Computed values

compound, system, theory, remark, Bader atomic charge q(Ta) in the electronic ground state [e], "QTAIM charge of Ta in the presence of the core hole, including the hole's charge [e]"
clean Ta(110), "surface Ta atom (bonded to 10 Ta, and to C of the adsorbate; level with the adsorbate-free surface's top heavy atom) beside reacted Pt(MeCp)Me3 (split into C8H13Pt (on Ta) and CH3 (on Ta)), adsorbate coverage of 0.81 per nm²", r2SCAN on r2SCAN+rVV10 geometries, other products may be lower, 0.18, -0.53
"TaN(100) (cubic, clean, distorted)", "surface Ta atom (bonded to 5 N, and to Br of the adsorbate; 0.5 Å below the adsorbate-free surface's top heavy atom; one of 2 alike) beside reacted Br2 (split into 2 × Br (on Ta)), adsorbate coverage of 0.65 per nm²", r2SCAN on r2SCAN+rVV10 geometries, "the thin slab distorts; the surface is metastable, as it has a lower form; other products may be lower", 1.94, 1.43